DFT results

Q: What does LDA give for Hg3Zn4Te7 (space group R3m) (R3m-ordered, unlike-pair fraction 43%) (remark: doubtful: it includes the strain energy of another functional's geometry)?
A: The ΔHf is -0.16 eV per atom.